First-principles data

When rhombohedral Au₂Ag₂SnSb (R3m, #160) is calculated with GGA-PBEsol, the lowest Γ-point phonon frequency excluding acoustic modes (imaginary reported as negative) is 26.29 1/cm, the ab-plane electron-phonon resistivity at 300 K is 31.21 uOhm cm, the phonon-limited resistivity along the c axis at 300 K is 28.18 uOhm cm, the total EPC strength λ is 0.860 and the electron mean free path at 300 K is 4.764 nm.
When Na2MnI5Br (I4mm) is calculated with GGA-PBEsol, the lowest Γ-point phonon frequency excluding acoustic modes (imaginary reported as negative) is -38.68 1/cm.
When tetragonal ordered Zn₀.₂Hg₀.₈Se₀.₄Te₀.₆ (I4̄m2, #119) is calculated with MACE-MPA-0 (machine-learned potential), the lowest Γ-point phonon frequency excluding acoustic modes (imaginary reported as negative) is 21.57 1/cm.
When beta-MoB (Cmcm) (+0.5% biaxial strain in the (010) plane) is calculated with GGA-PBEsol, the lowest Γ-point phonon frequency excluding acoustic modes (imaginary reported as negative) is 203.2 1/cm.
We ran GGA-PBEsol on tetragonal ordered LaW₂Si₀.₅Ge₁.₅C (I4mm, #107) (-0.8% uniaxial strain along [110]) and found that its lowest Γ-point phonon frequency excluding acoustic modes (imaginary reported as negative) is 90.37 1/cm.
When tetragonal KCl₂ (I4/mmm, #139) is calculated with GGA-PBEsol, the lowest Γ-point phonon frequency excluding acoustic modes (imaginary reported as negative) is 33.18 1/cm.
We ran PET-OMAD-S (machine-learned potential) on Mg3ZrTi2Pd6 (Immm) and found that its lowest Γ-point phonon frequency excluding acoustic modes (imaginary reported as negative) is 53.89 1/cm.
We ran EAM (force field) on orthorhombic Zr₃AgAu₅Al₃ (Imm2, #44) and found that its lowest Γ-point phonon frequency excluding acoustic modes (imaginary reported as negative) is 10.02 1/cm.
We ran GGA-PBEsol on hexagonal Lu (P6₃/mmc, #194) (+1% biaxial strain in the (11-20) plane) and found that its lowest Γ-point phonon frequency excluding acoustic modes (imaginary reported as negative) is 70.59 1/cm, its total EPC strength λ is 0.566 and its electron mean free path at 300 K is 2.666 nm. In experiments on unstrained Lu (P63/mmc), the electron–phonon coupling constant is 0.31.
We ran GGA-PBEsol on tetragonal LaPtGe₂Al (I4mm, #107) and found that its lowest Γ-point phonon frequency excluding acoustic modes (imaginary reported as negative) is 74.70 1/cm.
We ran MACE-MPA-0 (machine-learned potential) on trigonal VWN (P31m, #157) and found that its lowest Γ-point phonon frequency excluding acoustic modes (imaginary reported as negative) is 56.27 1/cm.
We ran HSE on tetragonal Ti₄RhPd (P4/mmm, #123) (-3% biaxial strain in the (001) plane) and found that its lowest Γ-point phonon frequency excluding acoustic modes (imaginary reported as negative) is 84.80 1/cm.
When tetragonal Sn₂C (I4̄m2, #119) is calculated with r²SCAN, the lowest Γ-point phonon frequency excluding acoustic modes (imaginary reported as negative) is -52.00 1/cm.
When BaScS2F (P4/mmm) is calculated with GGA-PBEsol, the lowest Γ-point phonon frequency excluding acoustic modes (imaginary reported as negative) is 65.15 1/cm, the ⟨ε∞⟩ is 6.200, the Tr(κL)/3 at 300 K is 4.096 W/mK, the κL (⊥ c, 300 K) is 3.793 W/mK, the c-axis lattice thermal conductivity at 300 K is 4.701 W/mK and the average κL at 300 K (isotopically pure) is 4.105 W/mK.
We ran GGA-PBEsol on orthorhombic MgCr₂O₅ (Cmcm, #63) and found that its lowest Γ-point phonon frequency excluding acoustic modes (imaginary reported as negative) is 90.38 1/cm.
We ran MACE-MPA-0 (machine-learned potential) on rhombohedral PtAuAg₂ (R3m, #160) and found that its lowest Γ-point phonon frequency excluding acoustic modes (imaginary reported as negative) is 43.01 1/cm.